| Formula | Symmetry | Method | Electronic DOS in a window of about ±0.4 eV centered on the Fermi energy [states/eV per atom] |
|---|---|---|---|
| Al2BN2Sb | P3m1 | rev-vdW-DF2 | 0.120 |